When a neutral Al vacancy in Pt2Cu2Al in R-3m (35-atom cell) is calculated with HSE06 hybrid DFT, the DOS near E_F (about ±0.4 eV) is 0.386 states/eV per atom.
When a substitutional tungsten impurity at the niobium site in orthorhombic VNbO4 in Pmma (on 1 of 4 sublattice sites) is calculated with WC (remark: doubtful: the moment doesn't fit the electron count, so bands are partly filled on this k-mesh), the total magnetic moment per cell is 7.26 Bohr magnetons and the largest local magnetic moment (spin contribution) is 1.598 Bohr magnetons.
We ran r2SCAN meta-GGA on monoclinic Sc4SbTe4 in C2/m and found that its DOS near E_F (about ±0.4 eV) is 0.357 states/eV per atom.
When a substitutional tantalum impurity at the hafnium site in cubic HfVMn4 in F-43m (on 1 of 4 sublattice sites) is calculated with TM (remark: doubtful: it includes the strain energy of another functional's geometry), the ΔE_sub is 0.11 eV.
When the (100) surface of Tl3SeF in P21/m (15.2 Å film) is calculated with r2SCAN meta-GGA, the γ_surf is 0.20 J/m2.
We ran r2SCAN meta-GGA on Ca2CoPt3Si4 in P-4m2 and found that its lattice parameter along the a axis is 4.111 Å and its unit-cell edge length c is 9.960 Å.
When hexagonal KCrO2 in P63/mmc is calculated with HSE12 (remark: not the ground state), the calculated largest energy gap near the Fermi level is 4.921 eV, the calculated electronic gap between occupied and empty levels is 4.921 eV and the largest local magnetic moment (spin contribution) is 2.666 Bohr magnetons.
We ran BEEF-vdW on rhombohedral LuH2Br in R-3m and found that its directionally averaged hole effective mass (harmonic mean) is 0.294 m₀, its G_H is 15.52 GPa, its E_VRH is 38.91 GPa, its elastic stiffness c11 is 116.0 GPa and its elastic stiffness c12 is 33.62 GPa.
When Zr substituting for Ti (site 2 of 2) in Ti3NiS6 in P-31c (1 in 12) is calculated with r2SCAN meta-GGA, the lattice parameter along the a axis is 5.915 Å, the unit-cell edge length c is 11.31 Å, the average distance from the dopant site to its 6 nearest neighbors is 2.526 Å and the ΔV/V (per-atom volumes) is 1.327 %.
When a sheet of PVS4 in C2/m (2 layers) is calculated with DFT-LDA, the calculated energy band gap is 0.00 eV.
When the (10-10) surface of Sc2HfB6 in P6/mmm (18.8 Å film) is calculated with HSE12, the DOS near E_F (about ±0.2 eV) is 0.206 states/eV per atom.
When monoclinic Ca4Al3GaAs4O4 in Cm is calculated with r2SCAN+D3(BJ) (remark: doubtful: it includes the strain energy of another functional's geometry), the formation enthalpy is -2.03 eV/atom.
When Te substituting for S (site 2 of 2) in MgCu2SiS3Se in Cm (1 in 12) is calculated with r2SCAN meta-GGA, the ΔE_sub is 1.41 eV.
When a substitutional calcium impurity at the holmium site in tetragonal HoBi2O4Cl in P4/mmm (on 1 of 4 sublattice sites) is calculated with HSE06 hybrid DFT, the calculated electronic gap between occupied and empty levels is 0.000 eV.
When a neutral palladium-on-gallium antisite defect in tetragonal MgPdGa in I4mm (27 atoms/cell) is calculated with DFT (PBEsol), the DOS near E_F (about ±0.4 eV) is 0.334 states/eV per atom.
We ran r2SCAN+SOC on the (010) surface of In4GaAs3Sb2 in Cm (4.4 Å film) (remark: doubtful: it includes the strain energy of another functional's geometry) and found that its γ_surf is 0.41 J/m2.